Simulation summary

When NiMoO4 (C2/m) is measured, the formation enthalpy is -251.3 kcal/mol (298 K). Within r2SCAN+U, wolframite-type nickel molybdate (space group P2/c, monoclinic) is found to have a heat of formation of -1.74 eV atom⁻¹.